Computed values

According to TASK, a tantalum dopant on a tungsten site (Ta_W) in hP12-WB2 (No. 194) (1/16 substitution) has a density of states within about 0.4 eV of the Fermi level of 0.229 states/eV per atom.
According to HISS, Mn substituting for Co in CoCu2Al2 (I4mm) (1 in 5) has a density of states within about 0.4 eV of the Fermi level of 0.227 states/eV per atom, a spin polarisation near the Fermi level of -30.35 %, a net spin moment of the cell of 10.48 μB and a largest spin moment on one atom of 3.977 μB.